Simulation summary

With r²SCAN with semicore states, we obtain for an O atom (bonded to 2 Ga and 1 Zn at 1.81 to 2.05 Å) in low-density non-crystalline InGaZnO₄ (mass density 5.24 g/cm³) (non-defective cell, melt-quench realization 3) (remark: such values missed their lab check; a learned potential made the glass) a ¹⁷O NMR quadrupolar coupling parameter C_Q of 5.49 MHz.